Simulation summary

r²SCAN+rVV10 run on BPSG oxide with atomic ratios B/Si = 3/14 and P/Si = 2/14 (simulation cell Si28B6P4O75), reaction P-O + HBr → P-Br + H-O of one molecule with one P-O bond, initial state with the molecule next to a single representative bond, d(P–O) = 1.56 Å, ∠P–O–Si = 138°, attacked P bonded to 4 O, leaving O to 1 P + 1 Si (remark: the glass is a bond-switching model) finished: Bader charge on the attacked P atom = 3.77 e, atoms-in-molecules (AIM) net charge of the leaving oxygen = -1.59 e, Bader charge q of the Br from the incoming molecule = -0.32 e, q_Bader(transferred H) = 0.30 e